DFT results

According to LDA, CdRuPAs [R3m, rhombohedral] has a density of states within about 0.2 eV of the Fermi energy of 0.715 states/eV per atom and a ⟨vF⟩ of 4.154 10⁵ m/s. According to r²SCAN, gamma TiAl has a density of states within about 0.2 eV of the Fermi energy of 0.781 states/eV per atom, a ⟨vF⟩ of 4.153 10⁵ m/s and an E − E(P3m1) of -345.3 meV per atom. According to LDA, ReVS4 [P-6m2] has a density of states within about 0.2 eV of the Fermi energy of 0.820 states/eV per atom. At the PBE level, MnFePtCo [P4mm, tetragonal] shows a density of states within about 0.2 eV of the Fermi energy of 0.718 states/eV per atom, a ⟨vF⟩ of 3.021 10⁵ m/s, a spin polarization ratio near the Fermi energy of -56.03 % and a maximum local spin moment of 3.515 μ_B. According to PBE+D3(BJ), TaMoP2Cl2 [P-6m2] (at 4 GPa) has a density of states within about 0.2 eV of the Fermi energy of 0.628 states/eV per atom. According to LDA, Cu4CoNiSn2 [Amm2, orthorhombic] (+2.4% strain along [001], no Poisson relaxation) has a density of states within about 0.2 eV of the Fermi energy of 0.584 states/eV per atom, an energy difference ΔE with respect to the unstrained lattice of 5.039 meV per atom and a uniaxial stress (+ tensile, − compressive) of 4.862 GPa. According to LDA, FeCo2Pt [P2/m] has a density of states within about 0.2 eV of the Fermi energy of 0.986 states/eV per atom, a ⟨vF⟩ of 2.892 10⁵ m/s, a spin polarization ratio near the Fermi energy of -45.18 % and a maximum local spin moment of 2.556 μ_B. At the optB86b-vdW level, LiNbNCl [P-6m2, hexagonal] shows a density of states within about 0.2 eV of the Fermi energy of 0.548 states/eV per atom. According to LAK, Zr2TiPtSi4 [Pm] (-2% biaxial strain in the (001) plane) has a density of states within about 0.2 eV of the Fermi energy of 0.421 states/eV per atom. According to PBEsol, PtCo3Si4 [Amm2, orthorhombic] ((010) biaxial strain, ε = +0.5%) has a density of states within about 0.2 eV of the Fermi energy of 0.598 states/eV per atom, a spin polarization ratio near the Fermi energy of -25.86 %, a maximum local spin moment of 0.428 μ_B, an energy difference ΔE with respect to the unstrained lattice of 0.400 meV per atom and an average in-plane stress (tensile positive) of 1.309 GPa. According to PBEsol, LaCu2In [Fm-3m, cubic] (-3% uniaxial strain parallel to [111]) has a density of states within about 0.2 eV of the Fermi energy of 0.391 states/eV per atom, a ⟨vF⟩ of 5.152 10⁵ m/s, an energy difference ΔE with respect to the unstrained lattice of 4.512 meV per atom and a uniaxial stress (+ tensile, − compressive) of -2.655 GPa. At the PBE level, BaNiSTe [Pmm2, orthorhombic] (1 GPa) (remark: doubtful: the average over energy may be far from the value at the Fermi level itself, and can even change the other way) shows a density of states within about 0.2 eV of the Fermi energy of 0.587 states/eV per atom. According to LDA, Fe3Co3Si2 [R3m, rhombohedral] ((0001) biaxial strain, ε = -0.5%) has a density of states within about 0.2 eV of the Fermi energy of 0.816 states/eV per atom, a spin polarization ratio near the Fermi energy of -36.62 %, a maximum local spin moment of 2.472 μ_B, an energy difference ΔE with respect to the unstrained lattice of 0.902 meV per atom and an average in-plane stress (tensile positive) of -2.631 GPa. According to PBEsol, Ag3Au3GaSb [R3m, rhombohedral] (keeping the Ag3Cu3GaSb lattice) has a density of states within about 0.2 eV of the Fermi energy of 0.223 states/eV per atom. At the WC level, a sheet of ReMoTe4 shows a density of states within about 0.2 eV of the Fermi energy of 0.370 states/eV per atom. According to PBE, ScNbGe2 [Pmn21, orthorhombic] (remark: doubtful) has a density of states within about 0.2 eV of the Fermi energy of 0.262 states/eV per atom. At the WC level, RuRh2CoAl4 [P4mm] shows a density of states within about 0.2 eV of the Fermi energy of 0.301 states/eV per atom. According to PBE, TiMoS4 [P-6m2] (+1.5% uniaxial strain along [1-100]) (remark: doubtful: the average over energy may be far from the value at the Fermi level itself, and can even change the other way) has a density of states within about 0.2 eV of the Fermi energy of 0.209 states/eV per atom. At the revPBE level, TaWMo2P4 [Pmm2, orthorhombic] ((001) biaxial strain, ε = -1.6%) shows a density of states within about 0.2 eV of the Fermi energy of 0.378 states/eV per atom. According to BLYP, CoNi3GeSi3 [Pm, monoclinic] (keeping the PdNi3GeSi3 lattice) has a density of states within about 0.2 eV of the Fermi energy of 0.383 states/eV per atom. At the WC level, TaW6 [I4/mmm, tetragonal] (remark: doubtful) shows a density of states within about 0.2 eV of the Fermi energy of 0.351 states/eV per atom. According to PBEsol, MoCo2B4 [Immm, orthorhombic] ((010) biaxial strain, ε = +1.5%) has a density of states within about 0.2 eV of the Fermi energy of 0.272 states/eV per atom, an energy difference ΔE with respect to the unstrained lattice of 6.716 meV per atom and an average in-plane stress (tensile positive) of 9.162 GPa. At the r²SCAN+rVV10 level, MoReSe4 [Cm, monoclinic] (keeping the MoReTe4 lattice) shows a density of states within about 0.2 eV of the Fermi energy of 0.449 states/eV per atom. According to r²SCAN, Co2ZrSi2 [I4/mmm, tetragonal] (-3% biaxial (110) strain at constant perpendicular cell length) has a density of states within about 0.2 eV of the Fermi energy of 0.416 states/eV per atom, an energy difference ΔE with respect to the unstrained lattice of 40.31 meV per atom and an average in-plane stress (tensile positive) of -17.42 GPa.